Computed values

iron nickel silicide FeNi3Si8 in Cmmm, No. 65; rev-vdW-DF2; density of states N(E) averaged over approximately EF ± 0.4 eV: 0.225 states/eV per atom
SrMg2Co9 intermetallic in P63/mmc, No. 194; DFT (PBE); ΔEf: 0.10 eV per atom
rhombohedral graphite (carbon) in R-3m, No. 166, started as C2/m; GFN1-xTB (tight binding); arithmetic mean of the Voigt and Reuss shear moduli: 110.5 GPa; Young's modulus (Voigt–Reuss–Hill average): 275.5 GPa; second-order elastic constant C11: 1169 GPa; second-order elastic constant C12: 336.9 GPa; second-order elastic constant C13: 2.07 GPa; second-order elastic constant C33: 24.41 GPa [measured: C (diamond, Fd-3m): shear modulus = 535 GPa, Young's modulus = 1000 GPa]
wurtzite aluminium nitride in P63mc, No. 186, -2.4% biaxial strain in the (0001) plane; AM05; strain energy per atom: 17.99 meV/atom; mean in-plane stress σ∥ (positive = tensile): -11.89 GPa
dipalladium silicide in Pnnm, No. 58, at 5 GPa; r2SCAN+rVV10; density of states N(E) averaged over approximately EF ± 0.4 eV: 0.405 states/eV per atom
bismuth iridium aluminum oxide Bi2IrAlO6 in P4/mmm, No. 123; r2SCAN meta-GGA; ρ: 10.46 g/cc; average nearest-neighbour interatomic distance: 2.064 angstrom; cell parameter a: 5.460 angstrom; c lattice constant: 3.903 angstrom; mean bond length between the Ir site and its 6 nearest neighbours: 1.981 angstrom
ordered Al0.5Ga0.5P0.75As0.25 in Pm, No. 6, at 2 GPa; DFT (PBE) (remark: doubtful); average electron effective mass: 0.26 mₑ
iron cobalt oxide Fe4CoO5 in I4/mmm, No. 139, +4.5% shear strain between [110] and [001]; DFT (PBEsol) (remark: doubtful: the cells may differ in a second way, such as a distortion that only some of them made, so their differences needn't come from the stated change); density of states N(E) averaged over approximately EF ± 0.2 eV: 0.557 states/eV per atom; degree of spin polarisation around EF: -94.81 %; maximum atom-resolved spin moment: 3.494 μB; strain energy per atom: -6.606 meV/atom; stress in shear: -0.586 GPa